crystal; symmetry; system; method; theoretical electronic band gap [eV]
monoclinic Y₂Cu₂O₅ (yttrium copper oxide); C2/m; (100)-oriented surface, 11.5 Å film; LDA; 0.0
hexagonal MgYTl intermetallic; P6̄2m; (101̄0)-oriented surface, 6.5 Å film; GGA-PBEsol; 0.0
trigonal Rh₇Pt₂ intermetallic; P3̄1m; (0001)-oriented surface, 13.2 Å film; GGA-PBEsol; 0.0
InRhO3; Pnma; (100) surface, 10.8 Å film; HISS; 2.7
monoclinic La₃RuSn intermetallic; P2₁/m; (010)-oriented surface, 7.2 Å film; HSE06; 0.0
tetragonal AgIn₄ intermetallic; I4/m; (001)-oriented surface, 9.8 Å film; HSE06; 0.0
Ti₆RuFe intermetallic; -; film with its surfaces parallel to the (100) planes, about 11 Å thick ({110} on the underlying tetragonal axes), with Co for the outermost Fe; HISS; 0.0
monoclinic Sc₆S₅ (scandium sulfide); C2/m; -; HISS; 0.0
hexagonal SrAs₂O₆; P6₃/mcm; -; HSE03; 5.4
tetragonal YRh₂B₂C(100) slab; I4/mmm; 3.7 Å film; HISS+SOC; 0.0
hexagonal GdCd₃ intermetallic; P6₃/mmc; -; HSEsol; 0.0
monoclinic AgZn₂GaS₂Se₂; Cm; -; B1WC; 1.4